With r²SCAN, we obtain for Sc$_3$AlB(100) surface [Pm$\bar{3}$m] a surface energy σ of 1.20 J m-2.
Calculations on LaGdCuTiO$_6$ [P2$_1$/m] with r2SCAN+U, with HSE06's ε∞ yield a highest Γ-point phonon frequency including LO–TO splitting of 728 cm-1 and a largest principal refractive index of 2.24.
Calculations on Cu$_3$Ge$_2$Sb [P6$_3$/mmc] with r²SCAN yield a volumetric mass density of 7.60 g/cm3, an E$_{hull}$ (compound itself excluded from the hull) of 112 meV atom⁻¹, a cohesive energy (E$_{coh}$) of 3.55 eV/atom and a density of states at the Fermi level of 0.38 per eV per atom.
With PBEsol, we obtain for Pt$_4$ZnSi$_3$(01$\bar{1}$2) surface [R3] a surface energy σ of 1.16 J m-2.